First-principles data

PBEsol on HSE06 geometries predicts that interstitial H (charge -1; 1.4 Å into the amorphous SiO2 from the interface; nearest its centre are H at 0.0 Å, Al at 1.6 Å and O at 2.3 Å) in a stack of amorphous SiO$_{2}$ capped with amorphous Al$_{2}$O$_{3}$ (remark: atoms' shifts narrowly missed their lab check; one small model of the interface) has an initial-state contribution to the defect-induced Al 2p binding-energy shift of an atom 1.6 Å from the defect's center of -1.42 eV, an initial-state contribution to the defect-induced O 1s binding-energy shift of an atom 2.3 Å from the defect's center of -0.46 eV, an initial-state contribution to the defect-induced O 1s binding-energy shift of an atom 2.5 Å from the defect's center of -0.81 eV, an initial-state contribution to the defect-induced O 1s binding-energy shift of an atom 2.7 Å from the defect's center of -0.87 eV, a defect-induced chemical shift of the oxygen 1s binding energy (initial state, one atom, lower-valued of 2 environments at 2.8 Å from the defect centre) of -0.79 eV and a defect-induced O 1s XPS binding energy shift in the initial-state approximation for the one atom of the higher-valued of 2 types located 2.8 Å from the center of the defect of -0.50 eV.